According to r²SCANh, Ca2AuBi (space group Fm-3m) (-1.5% biaxial strain in the (001) plane) has a volume per atom of 26.6 Å³/atom. According to PBEsol, PbGe3Te8 (space group P422) has a volume per atom of 28.1 Å³/atom.